Computed values

Calculations on an O atom (bonded to 1 Ga and 3 Zn; 3.09 Å from the defect) at an O vacancy holding one H (charge +1; as H on metal; the missing O was bonded to 2 In, 1 Ga and 1 Zn; nearest metals Ga at 1.6 Å, Zn at 2.0 Å, In at 2.2 Å, In at 2.6 Å and Zn at 3.3 Å) in amorphous InGaZnO4 (cooled at 3 K/ps) with LAK on r2SCAN geometries (remark: such values missed their lab check; a learned potential made the glass) yield a C_Q(¹⁷O) of 2.52 MHz.
Calculations on an O atom (bonded to 3 Ga; 3.35 Å from the defect) at an O vacancy (charge +2; the missing O was bonded to 3 Ga; nearest metals Ga at 2.0 Å, Ga at 2.1 Å, Ga at 2.2 Å, Ga at 2.9 Å and Ga at 3.5 Å) in amorphous In-Ga-Zn oxide (In:Ga:Zn = 1:4:1) with HSE06 on r2SCAN geometries (remark: such values missed their lab check; a learned potential made the glass; includes a lasting rearrangement of the glass) yield a C_Q(¹⁷O) of 4.08 MHz.